Simulation summary

| compound | symmetry | system | functional | remark | result |
|---|---|---|---|---|---|
| Zr₄CoNiGe₂Si₂ | Cm | - | BEEF-vdW | - | electronic density of states near the Fermi level (within about 0.2 eV) 0.582 states/eV per atom |
| CuNi2Se4 | C2/m | - | r2SCAN | - | average nearest-neighbor distance at the 6-coordinate Ni site 2.436 Å |
| SrIn₄As₂ | C2/m | - | r2SCAN | - | volume per atom 27.2 Å3/atom |
| B20-type MnGe | - | (111)-plane biaxial strain: -1% | r2SCAN | doubtful | E_strain 1.751 meV per atom; mean in-plane normal stress in the tension-positive convention -2.039 GPa |
| MoRh₂Pt | Pmm2 | +2.25% strain applied along the [010] axis | r2SCAN | - | volume per atom 14.6 Å3/atom |
| SrPtH4 | Immm | +2.25% shear strain between [001] and [100] | PBEsol | - | CBM effective mass 0.26 m_0 |
| monoclinic Nb₆C₅ | C2/m | - | PBEsol | - | electronic density of states near the Fermi level (within about 0.4 eV) 0.348 states/eV per atom; Voigt–Reuss–Hill shear modulus 175.7 GPa; Young's modulus E in the Hill approximation 429.7 GPa; Poisson's ratio from the Hill-averaged bulk and shear moduli 0.223; polycrystalline longitudinal sound velocity 7.946 km s⁻¹; polycrystalline transverse sound velocity 4.747 km s⁻¹ |
| Hf₅TaAg₂ | P4̄m2 | -1.2% strain applied along the [001] axis | PET-MAD-S 1.6 (machine-learned potential) | - | volume per atom 19.6 Å3/atom |
| Pb₅SiC₄ | Cm | - | PET-MAD-S 1.6 (machine-learned potential) | without LO-TO splitting | highest optical phonon frequency at Γ 1826 1/cm |
| InGa₂Al₃As₆ | R3 | - | PET-MAD-S 1.6+D3(BJ) (machine-learned potential) | - | compression modulus 67 GPa |
| C₅H₈NO₃PS | P2₁/c | at 1.5 gigapascals | HSE06+D3(BJ) | - | computed bandgap energy 3.67 eV |
| hexagonal MnNiSi | - | at 6 gigapascals | SOGGA11 | - | volume per atom 11.8 Å3/atom |
| Cu₃Mo₁₃ | Amm2 | - | EAM (force field) | - | volume per atom 15.3 Å3/atom |
| Al₆PAs₅ | R3 | cell parameters taken from Ga₆PAs₅ | PBE0 | - | computed bandgap energy 3.11 eV |
| Ca₄Al₄P₄CN₃ | I4mm | - | PBEsol | - | crystal density 2.920 g/cm³; mean distance to the closest neighbouring atom 2.031 Å; lattice constant a 5.341 Å; length of lattice vector c 17.79 Å; average nearest-neighbor distance at the 4-coordinate Al site 2.498 Å |
| Cu₂CdSnSeTe₃ | Cm | - | LDA | doubtful: it includes the strain energy of another functional's geometry | formation energy per atom -0.05 eV/atom |